First-principles data

At the r2SCAN molecular dynamics level, one impact of a neutral 25 eV Xe atom on Si(100)-(2×1), with one F on each dimer atom (incident along the normal, aimed at a point 0.1 Å from the highest Si atom, on a line that passes 0.59 Å from F 1.5 Å above the top and 0.10 Å from Si at the top, slab at 0 K, depths below the host's highest atom, negative above it) (remark: one trajectory, not a mean) shows a slab kinetic energy at 1.3 fs of 0.00 eV, a slab kinetic energy at 11.6 fs of 0.00 eV, a slab kinetic energy at 22.4 fs of 0.05 eV, a slab kinetic energy at 33.6 fs of 1.46 eV, a slab kinetic energy at 36.1 fs of 2.43 eV and a slab kinetic energy at 46.2 fs of 8.03 eV.